Sn3SeTe2 [P-3m1], (10-10) surface, 7.6 Å film
functional: DFT-r2SCAN
conduction band minimum below the vacuum level: 4.37 eV

(100)-oriented θ-Al2O3 surface, 5.8 Å film
functional: DFT-HSE06
conduction band minimum below the vacuum level: 2.39 eV
observed: Al2O3 (amorphous): electron affinity = 3 eV

(11-20)-oriented hexagonal CdS surface, 4.1 Å film
functional: HSE06@PBE
conduction band minimum below the vacuum level: 3.57 eV
observed: CdS (P63mc): electron affinity = 4.5 eV

(010)-oriented ScInS3 surface [Cm, monoclinic], 7.6 Å film
functional: DFT-PBE
conduction band minimum below the vacuum level: 4.89 eV

(10-10)-oriented AlIn2Ga3As6 surface [P31m, trigonal], 18.4 Å film
functional: HSE06@PBE
conduction band minimum below the vacuum level: 3.88 eV

(11-20)-oriented GaAlPSb surface [R3m, rhombohedral], 6.1 Å film
functional: DFT-PBE
conduction band minimum below the vacuum level: 4.94 eV

(11-20)-oriented rhombohedral Al4C3 surface, 8.3 Å film
functional: DFT-PBEsol
conduction band minimum below the vacuum level: 3.86 eV

(001)-oriented Mg2ZnO3 surface [Immm, orthorhombic], 9.1 Å film
functional: DFT-r2SCAN
conduction band minimum below the vacuum level: 2.68 eV

(010)-oriented Li4GeSiS6 surface [Cm, monoclinic], 5.9 Å film
functional: HSEsol
conduction band minimum below the vacuum level: 3.06 eV

stishovite (SiO2), (110)-oriented surface, 11.9 Å film
functional: PBE+D3(BJ)
conduction band minimum below the vacuum level: 4.27 eV
observed: SiO2 (amorphous): electron affinity = 0.9 eV (298 K)

alpha-Bi2Se3, isolated sheet, 2 layers
functional: DFT (LDA)
conduction band minimum below the vacuum level: 5.25 eV

PbSb2O6-type SrSb2O6 [P-31m], (11-20) surface, 5.4 Å film
functional: DFT-r2SCAN
conduction band minimum below the vacuum level: 4.20 eV

SnGeSe2 [Pmc2_1, orthorhombic], isolated sheet, 1 layer
functional: DFT (LDA)
remark: doubtful
conduction band minimum below the vacuum level: 3.62 eV

(11-20)-oriented Zn2AsBr surface [R3m, rhombohedral], 6.1 Å film
functional: r2SCAN+rVV10
conduction band minimum below the vacuum level: 3.71 eV

(11-20)-oriented Si2GeSn surface [R3m, rhombohedral], 8.1 Å film, hydrogen-capped
functional: DFT (LDA)
conduction band minimum below the vacuum level: 3.53 eV

MgZnO2 [R-3m], (11-20) surface, 9.0 Å film
functional: DFT-PBEsol
conduction band minimum below the vacuum level: 3.70 eV

(100)-oriented AlB2N3 surface [I-4m2, tetragonal], 4.1 Å film
functional: WC
conduction band minimum below the vacuum level: 5.31 eV

(110)-oriented AlAs surface, 4.1 Å film
functional: DFT-HSE06
conduction band minimum below the vacuum level: 3.47 eV
observed: AlAs (F-43m): electron affinity = 3.5 eV (300 K)

Cr2F3Cl3, isolated sheet
functional: DFT-HSE06
remark: doubtful
conduction band minimum below the vacuum level: 4.21 eV

SnO [Pnma, orthorhombic], isolated sheet, 4 layers
functional: optB88-vdW
conduction band minimum below the vacuum level: 3.26 eV
observed: SnO (P4/nmm): electron affinity = 3.8 eV (printed film about 4 nm thick, UPS)

KMgAs [P63mc], (11-20) surface, 6.7 Å film
functional: revTPSS
conduction band minimum below the vacuum level: 2.84 eV

SnGeSSe [P21/m], sheet, 2 layers
functional: PBE0@PBE
conduction band minimum below the vacuum level: 3.31 eV

(10-10)-oriented SnGe surface [P6_3mc, hexagonal], 7.5 Å film, hydrogen-capped
functional: PBE+D3
conduction band minimum below the vacuum level: 3.58 eV

(11-20)-oriented CsNiCl3 surface [P6_3/mmc, hexagonal], 7.1 Å film
functional: DFT-PBEsol
conduction band minimum below the vacuum level: 4.31 eV